SiO₂/Si(110) interface, Si dangling bond (backed by three Si, a centre of the Pb family) near the interface, 0.9 Å into the Si from interface 1, total charge 0, reaction: Si• + HF → Si-F + H
functional: HSE06 + transition-state theory with a kT/h prefactor
remark: one path at one site in one model; the released atom ends up bonded, not free; not checked against measurements
log10 of the forward rate constant (s⁻¹) from the ZPE-corrected barrier at 125 °C: 2.5
log10 of the forward rate constant (s⁻¹) from the ZPE-corrected barrier at 400 °C: 7.0
base-10 logarithm of the reverse rate constant (s⁻¹) including zero-point energy at 125 °C: -1.0
base-10 logarithm of the reverse rate constant (s⁻¹) including zero-point energy at 400 °C: 4.9

O vacancy near the interface of SiO₂ on polar 4H-SiC surfaces, 5.2 Å into the amorphous SiO2 from interface 1, the Si face, (0001), of 4H-SiC against SiO2, total charge 0, reaction: Si-Si + H2O → Si-OH + H-Si
functional: r2SCAN + transition-state theory with a kT/h prefactor
remark: one path at one site in one model; not checked against measurements
log10 of the forward rate constant (s⁻¹) from the ZPE-corrected barrier at 125 °C: -1.4
log10 of the forward rate constant (s⁻¹) from the ZPE-corrected barrier at 400 °C: 4.7
base-10 logarithm of the reverse rate constant (s⁻¹) including zero-point energy at 125 °C: -27.3
base-10 logarithm of the reverse rate constant (s⁻¹) including zero-point energy at 400 °C: -10.6

a Si dangling bond (backed by two O and one Si) near the interface of SiO2 on Si0.75Ge0.25(110) strained to Si, 1.4 Å into the amorphous SiO2 from interface 1, total charge 0, reaction: Si• + H2 → Si-H + H
functional: r2SCAN+rVV10 + transition-state theory with a kT/h prefactor
remark: one path at one site in one model; the released atom ends up bonded, not free; the same calculation in HSE06 missed its lab check
log10 of the forward rate constant (s⁻¹) from the ZPE-corrected barrier at 125 °C: 3.5
log10 of the forward rate constant (s⁻¹) from the ZPE-corrected barrier at 400 °C: 7.6
base-10 logarithm of the reverse rate constant (s⁻¹) including zero-point energy at 125 °C: 4.1
base-10 logarithm of the reverse rate constant (s⁻¹) including zero-point energy at 400 °C: 7.9

a regular Ga-O bond near the interface of amorphous HfO2 on amorphous InGa3Zn2O8, 2.2 Å into the amorphous InGa3Zn2O8 from interface 1, total charge 0, reaction: Ga-O + H2O → Ga-OH + H-O
functional: r2SCAN + transition-state theory with a kT/h prefactor
remark: one path at one site in one model; may include a change elsewhere in the stack; not checked against measurements
log10 of the forward rate constant (s⁻¹) from the ZPE-corrected barrier at 125 °C: 5.9
log10 of the forward rate constant (s⁻¹) from the ZPE-corrected barrier at 400 °C: 9.0
base-10 logarithm of the reverse rate constant (s⁻¹) including zero-point energy at 125 °C: 6.2
base-10 logarithm of the reverse rate constant (s⁻¹) including zero-point energy at 400 °C: 9.2

vacant O site near the interface of the HfO₂/SiO₂ stack on the (001) face of Si, 0.3 Å into the Si from interface 1, the upper (001) face of Si against SiO2, total charge 0, reaction: Si-Si + H2O → Si-OH + H-Si
functional: RPBE + transition-state theory with a kT/h prefactor
remark: one path at one site in one model; not checked against measurements
log10 of the forward rate constant (s⁻¹) from the ZPE-corrected barrier at 125 °C: -24.2
log10 of the forward rate constant (s⁻¹) from the ZPE-corrected barrier at 400 °C: -8.8
base-10 logarithm of the reverse rate constant (s⁻¹) including zero-point energy at 125 °C: -4.3
base-10 logarithm of the reverse rate constant (s⁻¹) including zero-point energy at 400 °C: 3.0

normal In-O bond near the amorphous SiO₂/amorphous InGaZnO₄ interface (model 2), 0.4 Å into the amorphous SiO2 from interface 1, total charge 0, reaction: In-O + NH3 → In-NH2 + H-O
functional: RPBE + transition-state theory with a kT/h prefactor
remark: one path at one site in one model; the bonds that change differ from those named; may include a change elsewhere in the stack; not checked against measurements
log10 of the forward rate constant (s⁻¹) from the ZPE-corrected barrier at 125 °C: -23.6
log10 of the forward rate constant (s⁻¹) from the ZPE-corrected barrier at 400 °C: -8.5
base-10 logarithm of the reverse rate constant (s⁻¹) including zero-point energy at 125 °C: 7.5
base-10 logarithm of the reverse rate constant (s⁻¹) including zero-point energy at 400 °C: 9.9

threefold-coordinated Ge atom with three Ge neighbors close to the interface of Ge(001) with nitrided GeO₂, 0.9 Å into the Ge from interface 2, total charge 0, reaction: Ge• + H2 → Ge-H + H
functional: HSE06 + transition-state theory with a kT/h prefactor
remark: one path at one site in one model; the released atom ends up bonded, not free; not checked against measurements
log10 of the forward rate constant (s⁻¹) from the ZPE-corrected barrier at 125 °C: -5.9
log10 of the forward rate constant (s⁻¹) from the ZPE-corrected barrier at 400 °C: 2.0
base-10 logarithm of the reverse rate constant (s⁻¹) including zero-point energy at 125 °C: 5.3
base-10 logarithm of the reverse rate constant (s⁻¹) including zero-point energy at 400 °C: 8.6

Si dangling bond with two Ge back bonds and one O back bond near the interface between a HfO₂/SiO₂ stack and Si₀.₇₅Ge₀.₂₅(001) strained to the Si lattice constant, 0.4 Å into the Si0.75Ge0.25 from interface 4, the lower (001) face of Si0.75Ge0.25 against SiO2, total charge 0, reaction: Si-H + NH3 → Si-NH2 + H2
functional: RPBE + transition-state theory with a kT/h prefactor
remark: one path at one site in one model; not checked against measurements
log10 of the forward rate constant (s⁻¹) from the ZPE-corrected barrier at 125 °C: -17.0
log10 of the forward rate constant (s⁻¹) from the ZPE-corrected barrier at 400 °C: -4.5